Computed values

PBE0-D3(BJ)/SMD//B3LYP-D4 run on Si–O bond cleavage in water of the SiON model cluster Si(NH₂)(OH)₂–OSiH₃ by OH⁻ accompanied by N(CH₃)₄⁺, 3 additional explicit water molecules, 1 M preassociated etchant, associative pathway (remark: this method missed its lab check) finished: free energy of activation ΔG_act (25 °C, max. rise from reactants or any prior minimum) = 59.3 kJ mol⁻¹, log10 of the Eyring rate constant per bond (s⁻¹) at 25 °C and 1 M preassociated etchant = 2.4
LC-ωPBE-D3(BJ)/SMD//B3LYP-D4 run on splitting of the silicon model compound Si(SiH₃)(OH)₂-SiH₃ at the Si-Si bond by the F⁻ anion in water, 1 M etchant, no further explicit water, associative path (remark: this method missed its lab check; with so few waters the barrier may be far off) finished: free energy of activation ΔG_act (25 °C, max. rise from reactants or any prior minimum) = 21.8 kJ mol⁻¹, log10 of the pseudo-first-order Eyring rate constant per bond in s⁻¹ at 25 °C and 1 mol/L etchant = 9.0
ωB97M-V/C-PCM//B3LYP-D4 run on the aqueous cleavage of the Hf-N bond of Hf(OH)3-NHHf(OH)3 (a cluster model of the oxidised surface of a nitride of Hf) by water, 3 further explicit waters, in pure water, hydrolysis (remark: this method missed its lab check; the metal has fewer neighbors than in many solids, so may react far more easily than its film; the metal may hold too few waters; ωB97M-V's barriers on metals are below measured ones; forms with a further bridge, which can be much lower, were left out) finished: free energy of activation ΔG_act (25 °C, max. rise from reactants or any prior minimum) = 83.8 kJ mol⁻¹, log10 of the reaction rate per bond in 1/s from the Eyring equation for pure water at 25 °C = -1.9
ωB97M-V/SMD//B3LYP-D4 run on acid attack by aqueous H₃O⁺ on the silicon nitride model cluster Si(NH₂)₂(OH)-NHSiH₃ with hydrolysis of its Si–N bond, microsolvated with 1 extra H2O, 1 mol·L⁻¹ etchant, associative (via adduct) (remark: this method missed its lab check; probably overstates the barrier, as another protonated group would leave first; with so few waters the barrier may be far off; ωB97M-V's Si-N barriers are far below those from measured etch rates) finished: free energy of activation ΔG_act (25 °C, max. rise from reactants or any prior minimum) = 99.8 kJ mol⁻¹, log10 of the pseudo-first-order Eyring rate constant per bond in s⁻¹ at 25 °C and 1 mol/L etchant = -4.7
LC-ωPBE-D3(BJ)/SMD//B3LYP-D4 run on Si-N bond-breaking reaction in wet etching of silicon nitride by aqueous F⁻ (cluster model Si(NH₂)₃-NH₂), 1 M etchant, no further explicit water, associative path (remark: this method missed its lab check; with so few waters the barrier may be far off; ωB97M-V's Si-N barriers are far below those from measured etch rates) finished: free energy of activation ΔG_act (25 °C, max. rise from reactants or any prior minimum) = 126.3 kJ mol⁻¹, log10 of the pseudo-first-order Eyring rate constant per bond in s⁻¹ at 25 °C and 1 mol/L etchant = -9.3
DLPNO-CCSD(T)/CBS//B3LYP-D4 plus ωB97M-V/SMD solvation run on Ge–H cleavage reaction of GeH₃-H with NH₂O⁻ in water, 3 additional explicit water molecules, 1 M etchant, direct pathway without adduct formation (remark: this method missed its lab check; a lower path may exist; ωB97M-V's barriers for Ge and SiGe are far above those from measured etch rates) finished: free energy of activation ΔG_act (25 °C, max. rise from reactants or any prior minimum) = 127.2 kJ mol⁻¹, log10 of the pseudo-first-order Eyring rate constant per bond in s⁻¹ at 25 °C and 1 mol/L etchant = -9.5
PBE0-D3(BJ)/SMD//B3LYP-D4 run on rupture of the Si–N linkage upon HF₂⁻ attack on Si(NH₂)₃–NH₂ (a molecular model of silicon nitride) in aqueous media, no extra explicit H2O, [etchant] = 1 M, alternative associative pathway, not the lowest found (remark: this method missed its lab check; with so few waters the barrier may be far off; ωB97M-V's Si-N barriers are far below those from measured etch rates) finished: free energy of activation ΔG_act (25 °C, max. rise from reactants or any prior minimum) = 73.8 kJ mol⁻¹
ωB97M-V/C-PCM//B3LYP-D4 run on the aqueous cleavage of the B-N bond of B(NH2)2-NHB(NH2)2 (a cluster model of boron nitride) by water, 3 further explicit waters, in pure water, an alternative to the lowest path found, associative path (remark: this method missed its lab check) finished: free energy of activation ΔG_act (25 °C, max. rise from reactants or any prior minimum) = 102.5 kJ mol⁻¹
PBE0-D3(BJ)/SMD//B3LYP-D4 run on rupture of the Si–N linkage upon HF₂⁻ attack on Si(NH₂)₂(OH)–NHSiH₃ (a molecular model of silicon nitride) in aqueous media, with 4 extra explicit water molecules and 1 M etchant, via an associative route other than the lowest route identified (remark: this method missed its lab check; ωB97M-V's Si-N barriers are far below those from measured etch rates) finished: free energy of activation ΔG_act (25 °C, max. rise from reactants or any prior minimum) = 84.0 kJ mol⁻¹
r2SCAN-D4/SMD//B3LYP-D4 run on OH⁻-mediated Ge–O bond cleavage in the GeF₃-OSi(OH)₃ cluster model of germanium silicate in aqueous solution, 3 additional explicit H₂O, etchant at 1 mol L⁻¹, associative reaction path (remark: this method missed its lab check) finished: free energy of activation ΔG_act (25 °C, max. rise from reactants or any prior minimum) = 30.7 kJ mol⁻¹, log10 of the pseudo-first-order Eyring rate constant per bond in s⁻¹ at 25 °C and 1 mol/L etchant = 7.4
PBE0-D3(BJ)/SMD//B3LYP-D4 run on Si–N bond cleavage by H₃PO₄ together with H₃O⁺ in the silicon nitride cluster model Si(NHSiH₃)₂(OH)-NHSiH₃ in aqueous solution, 3 explicit H2O added, c(etchant) = 1 mol/L, etchant parts already associated, a second alternative to the lowest path, associative (remark: this method missed its lab check; ωB97M-V's Si-N barriers are far below those from measured etch rates) finished: free energy of activation ΔG_act (25 °C, max. rise from reactants or any prior minimum) = 51.2 kJ mol⁻¹
ωB97M-V/C-PCM//B3LYP-D4 run on Si–Si bond cleavage in the silicon cluster model SiF₃-SiF₃ by HF in water, 3 additional explicit H₂O, etchant at 1 mol L⁻¹, associative reaction path (remark: this method missed its lab check; rough, as its top isn't a saddle) finished: free energy of activation ΔG_act (25 °C, max. rise from reactants or any prior minimum) = 60.4 kJ mol⁻¹, log10 of the pseudo-first-order Eyring rate constant per bond in s⁻¹ at 25 °C and 1 mol/L etchant = 2.2
PBE0-D3(BJ)/SMD//B3LYP-D4 run on Si(SiH₃)₃–Cl + NH₃ reaction in water (Si–Cl cleavage, cluster model of Si following a halogen etch), 3 additional explicit H₂O, etchant at 1 mol L⁻¹, associative reaction path (remark: this method missed its lab check; rough, as its top isn't a saddle) finished: free energy of activation ΔG_act (25 °C, max. rise from reactants or any prior minimum) = 44.3 kJ mol⁻¹, log10 of the pseudo-first-order Eyring rate constant per bond in s⁻¹ at 25 °C and 1 mol/L etchant = 5.0
DLPNO-CCSD(T)/CBS//B3LYP-D4 plus ωB97M-V/SMD solvation run on Si–Si bond cleavage in the silicon cluster model SiH₂F-SiH₃ by HF₂⁻ in the presence of NH₄⁺ in aqueous solution, with 3 extra waters treated explicitly, 1 mol L⁻¹ preassembled etchant, via an associative path other than the lowest path identified (remark: this method missed its lab check) finished: free energy of activation ΔG_act (25 °C, max. rise from reactants or any prior minimum) = 84.4 kJ mol⁻¹
r2SCAN-D4/SMD//B3LYP-D4 run on the aqueous cleavage of the Si-O bond of SiF3-OSi(OH)3 (a cluster model of SiO2) by water, 6 further explicit waters, in pure water, an alternative to the lowest path found, associative path (remark: this method missed its lab check; rough, as a constrained structure stands in for a saddle) finished: free energy of activation ΔG_act (25 °C, max. rise from reactants or any prior minimum) = 36.2 kJ mol⁻¹
ωB97M-V/C-PCM//B3LYP-D4 run on combined attack of HF and H₃O⁺ on a Si(GeH₃)₂(OH)-GeH₃ cluster representing SiGe with Si–Ge bond rupture in aqueous medium, with 3 extra waters treated explicitly, 1 mol L⁻¹ preassembled etchant, via an associative path other than the lowest path identified (remark: this method missed its lab check; ωB97M-V's barriers for Ge and SiGe are far above those from measured etch rates) finished: free energy of activation ΔG_act (25 °C, max. rise from reactants or any prior minimum) = 124.8 kJ mol⁻¹
LC-ωPBE-D3(BJ)/SMD//B3LYP-D4 run on Ge–Ge bond rupture on HF₂⁻ attack in aqueous medium (germanium represented by the cluster Ge(OH)F₂–GeH₃), with 3 extra explicit water molecules and 1 M etchant, via an associative route other than the lowest route identified (remark: this method missed its lab check; rough, as a constrained structure stands in for a saddle; ωB97M-V's barriers for Ge and SiGe are far above those from measured etch rates) finished: free energy of activation ΔG_act (25 °C, max. rise from reactants or any prior minimum) = 158.0 kJ mol⁻¹
ωB97M-V/SMD//B3LYP-D4 run on neutral aqueous hydrolysis of GaCl₂(H₂O)–NHGa(OH)₂(H₂O) (a cluster mimicking GaN) at the Ga–N bond, hydrolyzed in pure water, 3 more waters included explicitly (remark: this method missed its lab check; the metal has fewer neighbors than in many solids, so may react far more easily than its film; the metal may hold too few waters; ωB97M-V's barriers on metals are below measured ones; forms with a further bridge, which can be much lower, were left out) finished: free energy of activation ΔG_act (25 °C, max. rise from reactants or any prior minimum) = 51.8 kJ mol⁻¹, log10 of the reaction rate per bond in 1/s from the Eyring equation for pure water at 25 °C = 3.7
ωB97M-V/SMD//B3LYP-D4 run on reaction of the silicon oxynitride model cluster Si(NH₂)₃-OSiH₃ with H₃PO₄ and H₃O⁺ in water to break the Si–O bond, with 3 extra waters treated explicitly, 1 mol L⁻¹ preassembled etchant, via an associative path other than the lowest path identified (remark: this method missed its lab check; a structure keeps a stray imaginary mode) finished: free energy of activation ΔG_act (25 °C, max. rise from reactants or any prior minimum) = 77.2 kJ mol⁻¹
PBE0-D3(BJ)/SMD//B3LYP-D4 run on OH⁻ attack on an InF₂(H₂O)-NHIn(OH)₂(H₂O) cluster representing InN with In–N bond rupture in aqueous medium, hydrolytic pathway, 1 M etchant, 3 added explicit waters (remark: this method missed its lab check; the metal has fewer neighbors than in many solids, so may react far more easily than its film; the metal may hold too few waters; ωB97M-V's barriers on metals are below measured ones; forms with a further bridge, which can be much lower, were left out) finished: free energy of activation ΔG_act (25 °C, max. rise from reactants or any prior minimum) = 63.3 kJ mol⁻¹, log10 of the pseudo-first-order Eyring rate constant per bond in s⁻¹ at 25 °C and 1 mol/L etchant = 1.7
LC-ωPBE-D3(BJ)/SMD//B3LYP-D4 run on Si–N bond scission by N(CH₃)₄⁺/OH⁻ in water for the Si(NH₂)₂(OH)-NH₂ cluster model of silicon nitride, 3 additional explicit water molecules, 1 M preassociated etchant, associative pathway (remark: this method missed its lab check; ωB97M-V's Si-N barriers are far below those from measured etch rates) finished: free energy of activation ΔG_act (25 °C, max. rise from reactants or any prior minimum) = 69.3 kJ mol⁻¹, log10 of the Eyring rate constant per bond (s⁻¹) at 25 °C and 1 M preassociated etchant = 0.6
LC-ωPBE-D3(BJ)/SMD//B3LYP-D4 run on Si-Si oxidation in SiH(SiH₃)(OH)-SiH₃ (Si cluster model) by aqueous H₂O₂ + HF, 3 more explicit waters, c(etchant) = 1 mol/L, etchant preassembled, oxidation in one step (remark: this method missed its lab check) finished: free energy of activation ΔG_act (25 °C, max. rise from reactants or any prior minimum) = 114.6 kJ mol⁻¹, log10 of the Eyring rate constant per bond (s⁻¹) at 25 °C and 1 M preassociated etchant = -7.3
ωB97M-V/SMD//B3LYP-D4 run on Si–C scission in SiF₃–CH=CH₂ by aqueous HF₂⁻ (low-k film cluster model, as made or after plasma exposure), 3 additional explicit H₂O, etchant at 1 mol L⁻¹, associative reaction path (remark: this method missed its lab check) finished: free energy of activation ΔG_act (25 °C, max. rise from reactants or any prior minimum) = 84.2 kJ mol⁻¹, log10 of the pseudo-first-order Eyring rate constant per bond in s⁻¹ at 25 °C and 1 mol/L etchant = -2.0, log10 of the bimolecular Eyring rate constant per bond (L mol⁻¹ s⁻¹, 25 °C, dilute limit) = -0.5
ωB97M-V/C-PCM//B3LYP-D4 run on Ti–N bond breaking by H₂PO₄⁻(aq) in the Ti(OH)₃-NHTi(OH)₃ cluster model of an oxidized Ti nitride surface, 3 additional explicit water molecules, 1 M etchant, alternative to the lowest pathway found, incoming group binds to the metal first (remark: this method missed its lab check; the metal has fewer neighbors than in many solids, so may react far more easily than its film; the metal may hold too few waters; ωB97M-V's barriers on metals are below measured ones; forms with a further bridge, which can be much lower, were left out) finished: free energy of activation ΔG_act (25 °C, max. rise from reactants or any prior minimum) = 48.3 kJ mol⁻¹
ωB97M-V/SMD//B3LYP-D4 run on OH⁻ attack on a Si(OH)F₂-OSiH₃ cluster representing SiO₂ with Si–O bond rupture in aqueous medium, 4 additional explicit H₂O, etchant at 1 mol L⁻¹, associative reaction path (remark: this method missed its lab check) finished: free energy of activation ΔG_act (25 °C, max. rise from reactants or any prior minimum) = 64.5 kJ mol⁻¹, log10 of the pseudo-first-order Eyring rate constant per bond in s⁻¹ at 25 °C and 1 mol/L etchant = 1.5
r2SCAN-D4/SMD//B3LYP-D4 run on W-O bond breaking by F⁻(aq) in WO₃ modeled as a WO₂(OH)-OWO₂OH cluster, no extra explicit waters, [etchant] = 1 mol/L, route where the incoming group first coordinates the metal (remark: this method missed its lab check; the metal has fewer neighbors than in many solids, so may react far more easily than its film; the metal may hold too few waters; with so few waters the barrier may be far off; ωB97M-V's barriers on metals are below measured ones; forms with a further bridge, which can be much lower, were left out) finished: free energy of activation ΔG_act (25 °C, max. rise from reactants or any prior minimum) = 22.9 kJ mol⁻¹, log10 of the pseudo-first-order Eyring rate constant per bond in s⁻¹ at 25 °C and 1 mol/L etchant = 8.8
ωB97M-V/C-PCM//B3LYP-D4 run on the aqueous cleavage of the Ge-O bond of GeF3-OSi(OH)3 (a cluster model of a silicate of Ge) by F⁻, 3 further explicit waters, etchant at 1 mol/L, associative path (remark: this method missed its lab check) finished: free energy of activation ΔG_act (25 °C, max. rise from reactants or any prior minimum) = 36.4 kJ mol⁻¹, log10 of the pseudo-first-order Eyring rate constant per bond in s⁻¹ at 25 °C and 1 mol/L etchant = 6.4
ωB97M-V/SMD//B3LYP-D4 run on the aqueous oxidation of the Si-Si bond of SiHF2-SiH3 (a cluster model of silicon) by H2SO5, 3 further explicit waters, etchant at 1 mol/L, its parts already together, multistep oxidation (remark: this method missed its lab check) finished: free energy of activation ΔG_act (25 °C, max. rise from reactants or any prior minimum) = 69.9 kJ mol⁻¹, log10 of the Eyring rate constant per bond (s⁻¹) at 25 °C and 1 M preassociated etchant = 0.6
PBE0-D3(BJ)/SMD//B3LYP-D4 run on neutral aqueous hydrolysis of Si(OH)₃–N(CH₃)SiH₃ (a cluster mimicking SiCN) at the Si–N bond, pure water, 3 explicit water molecules added, via the associative pathway (remark: this method missed its lab check; ωB97M-V's Si-N barriers are far below those from measured etch rates) finished: free energy of activation ΔG_act (25 °C, max. rise from reactants or any prior minimum) = 79.4 kJ mol⁻¹, log10 of the reaction rate per bond in 1/s from the Eyring equation for pure water at 25 °C = -1.1
ωB97M-V/SMD//B3LYP-D4 run on aqueous etch step in which H2O cleaves the Si-Si bond of SiF₃-Si(SiH₃)(GeH₃)₂ (cluster model of SiGe), pure water, 3 explicit water molecules added, associative alternative to the lowest pathway identified (remark: this method missed its lab check) finished: free energy of activation ΔG_act (25 °C, max. rise from reactants or any prior minimum) = 75.8 kJ mol⁻¹
PBE0-D3(BJ)/SMD//B3LYP-D4 run on aqueous cleavage of the Hf-O bond of Hf(OH)3-OY(OH)2(H2O) (a cluster model of doped or mixed HfO2) by acid hydrolysis with H3O⁺, hydrolytic pathway, 1 M etchant, 3 added explicit waters (remark: this method missed its lab check; the metal has fewer neighbors than in many solids, so may react far more easily than its film; the metal may hold too few waters; ωB97M-V's barriers on metals are below measured ones; forms with a further bridge, which can be much lower, were left out) finished: free energy of activation ΔG_act (25 °C, max. rise from reactants or any prior minimum) = 40.5 kJ mol⁻¹, log10 of the pseudo-first-order Eyring rate constant per bond in s⁻¹ at 25 °C and 1 mol/L etchant = 5.7
DLPNO-CCSD(T)/CBS//B3LYP-D4 plus ωB97M-V/SMD solvation run on the aqueous oxidation of the Si-H bond of Si(SiH3)(OH)2-H (a cluster model of silicon) by H2O2 with NH3, 3 further explicit waters, etchant at 1 mol/L, its parts already together, multistep oxidation (remark: this method missed its lab check) finished: free energy of activation ΔG_act (25 °C, max. rise from reactants or any prior minimum) = 65.9 kJ mol⁻¹, log10 of the Eyring rate constant per bond (s⁻¹) at 25 °C and 1 M preassociated etchant = 1.3